{"compound": "MoN", "space_group": "P63/mmc", "method": "WC", "N(E) within ~0.4 eV of EF [states/eV per atom]": 0.424}
{"compound": "Si3CGe2", "space_group": "P3m1", "system": "neutral Ge-site vacancy (site 2 of 2), supercell size: 24 atoms", "method": "GGA-PBEsol", "N(E) within ~0.4 eV of EF [states/eV per atom]": 0.253}
{"compound": "hcp Li", "system": "substitutional Mg, 1/48 substitution", "method": "DFT-LDA", "N(E) within ~0.4 eV of EF [states/eV per atom]": 0.464}
{"compound": "cubic double perovskite Sr2CrReO6", "method": "PW91", "remark": "doubtful", "N(E) within ~0.4 eV of EF [states/eV per atom]": 0.229, "degree of spin polarisation around EF [%]": -89.04, "largest single-site spin moment (m_max) [Bohr magnetons]": 2.322}
{"compound": "Ge2Si3C3Sn2", "space_group": "P3m1", "system": "B atom occupying a C lattice site (site 1 of 3), 1/9 substitution", "method": "r²SCAN", "N(E) within ~0.4 eV of EF [states/eV per atom]": 0.058}
{"compound": "ordered Ge0.25Si0.75", "space_group": "R-3m", "system": "neutral antisite Si on the Ge sublattice, supercell size: 32 atoms", "method": "GGA-PBEsol", "N(E) within ~0.4 eV of EF [states/eV per atom]": 0.472}
{"compound": "Hf3Si3P8", "space_group": "Imm2", "system": "Ta atom occupying a Hf lattice site (site 1 of 2), 1/6 substitution", "method": "optB88-vdW", "N(E) within ~0.4 eV of EF [states/eV per atom]": 0.325}
{"compound": "TiGeSi", "space_group": "F222", "system": "neutral Ti vacancy (next to 4 Ge and 6 Si), 36-atom cell", "method": "AM05", "N(E) within ~0.4 eV of EF [states/eV per atom]": 0.433}
{"compound": "WCuAl4", "space_group": "Cmme", "system": "Li substituting for Cu, 1 in 6", "method": "GGA-PBEsol", "N(E) within ~0.4 eV of EF [states/eV per atom]": 0.442}
{"compound": "Ba2CaIrO6", "space_group": "Fm-3m", "system": "La atom occupying a Ba lattice site, 1/6 substitution", "method": "DFT-LDA", "remark": "doubtful", "N(E) within ~0.4 eV of EF [states/eV per atom]": 0.648}
{"compound": "CuAl7", "space_group": "C2/m", "system": "neutral antisite Cu on the Al sublattice (site 2 of 4), supercell size: 32 atoms", "method": "r²SCAN", "N(E) within ~0.4 eV of EF [states/eV per atom]": 0.356}
{"compound": "BaPd2P2", "space_group": "P4/mmm", "system": "La atom occupying a Ba lattice site, 25% La-doped", "method": "DFT-LDA", "N(E) within ~0.4 eV of EF [states/eV per atom]": 0.362}
{"compound": "Si3C", "space_group": "P3m1", "method": "GGA-PBEsol", "N(E) within ~0.4 eV of EF [states/eV per atom]": 0.229}
{"compound": "Hf5C2N3", "space_group": "C2/m", "method": "GGA-PBE", "N(E) within ~0.4 eV of EF [states/eV per atom]": 0.225}
{"compound": "Pt2NiCu9", "space_group": "P4/mmm", "method": "GGA-PBEsol", "remark": "doubtful", "N(E) within ~0.4 eV of EF [states/eV per atom]": 0.476}
{"compound": "orthorhombic PtSi", "space_group": "Pnma", "system": "Ag atom occupying a Pt lattice site, 12.5% Ag-doped", "method": "rev-vdW-DF2", "N(E) within ~0.4 eV of EF [states/eV per atom]": 0.285}